First-principles data

* lithium niobate [C2/m, no. 12], +0.5% uniaxial strain parallel to [010]: r²SCAN+rVV10 calculated bandgap energy 3.95 eV [experiment: unstrained LiNbO3 (R3c): optical gap 3.7 eV (single crystal)]
* ScSi3 [Pm-3m, no. 221], cell parameters taken from ScGa3: optB86b-vdW longitudinal wave speed cL in a polycrystal 5.717 km s⁻¹, transverse elastic wave velocity in the polycrystal 3.023 km s⁻¹, elastic Debye temperature θD 391.1 K
* silicon carbide [P3m1, no. 156]: HSE06@PBE calculated min. direct gap 3.933 eV [experiment: SiC (3C, F-43m): smallest direct gap 6.0 eV (298 K)]
* B2 RuAl [Pm-3m], -1.5% uniaxial strain along [001]: GGA-PBEsol density 8.110 g/cm³, mean NN distance 2.573 Å, d_min(Ru–first shell) 2.573 Å, largest Ru–ligand distance in the first coordination shell 2.573 Å, average Poisson strain 0.487 % [experiment: unstrained RuAl (B2, Pm-3m): density 7.95 g/cm³]
* Fe2RhPd [P4/mmm, no. 123]: MACE-MPA-0 (machine-learned potential) (remark: not the ground state) Hill shear modulus 66.10 GPa, aggregate Young's modulus Y (VRH) 174.5 GPa, C11 275.3 GPa, C12 58.33 GPa, C13 145.9 GPa, C33 208.3 GPa
* HfWO5 [Pm, no. 6]: AM05 V/N 12.9 Å³ per atom
* ordered Hf0.75Ti0.25O2 [Amm2, no. 38]: HSE calculated bandgap energy 4.38 eV
* WAg3 [I4/mmm, no. 139]: GGA-PBE density 12.39 g/cm³, mean NN distance 2.843 Å, unit cell dimension a 4.230 Å, length of lattice vector c 7.600 Å, Ag-site bond length averaged over the 12 nearest neighbours 2.892 Å
* Sn3SiC2 [P3m1]: rVV10 unit cell dimension a 3.312 Å, length of lattice vector c 12.47 Å, density 5.722 g/cm³, mean NN distance 2.156 Å, d_min(Si–first shell) 2.054 Å, largest Si–ligand distance in the first coordination shell 2.054 Å
* AlB2N3 [Cm], at 4 GPa: optB86b-vdW conduction-band effective mass 0.84 m₀
* wurtzite gallium nitride [P6_3mc, no. 186], biaxially strained by +1% in the (0001) plane: GW (G0W0 from PBE) calculated bandgap energy 2.97 eV [experiment: unstrained GaN (P63mc): band gap 3.42 eV (direct)]
* V3PtSi4 [Pm, no. 6]: r²SCAN (remark: doubtful: it includes the strain energy of another functional's geometry) formation energy -0.31 eV/atom